Calculated properties

Al$_9$O$_3$N$_7$ [R3m] | r²SCAN | enthalpy of formation: -2.00 eV per atom
Be5Si2N6 [P21212] | HSE | calculated smallest direct gap: 4.49 eV | D$_{calc}$: 3.13 g/cm^3 | E$_{hull}$ (compound itself excluded from the hull): 47 meV atom⁻¹